Calculated properties

CsNaIn₂Si₂ (cesium sodium indium silicide) (P4mm) was studied in DFT (PBEsol) (remark: without LO-TO splitting), where its highest optical phonon frequency at Γ equals 261 1/cm.
Within r2SCAN meta-GGA, delta-Ni₂Al₃ (shear strain of +1.5% between the [0001] and [11-20] directions) (remark: without LO-TO splitting) is found to have a highest optical phonon frequency at Γ of 389 1/cm.
Within DFT (PBEsol), barium hexafluorostannate (Cmme) (remark: without LO-TO splitting) is found to have a highest optical phonon frequency at Γ of 530 1/cm.
Within DFT (PBEsol), half-Heusler IrZrSb (remark: without LO-TO splitting) is found to have a highest optical phonon frequency at Γ of 203 1/cm.
Within r2SCAN+D3(BJ), Mo₃WSSe₇ (P3m1) (remark: without LO-TO splitting) is found to have a highest optical phonon frequency at Γ of 437 1/cm.
Within MACE-MPA-0 (machine-learned potential), intermetallic ZrIrPtNi (Pmmm) (remark: without LO-TO splitting) is found to have a highest optical phonon frequency at Γ of 207 1/cm.
Within PET-OMAD-S (machine-learned potential), LaCuBN (P4/nmm) (remark: without LO-TO splitting) is found to have a highest optical phonon frequency at Γ of 1148 1/cm.
Within SOGGA, SrCsH₂F (P4/mmm) (remark: without LO-TO splitting) is found to have a highest optical phonon frequency at Γ of 1062 1/cm.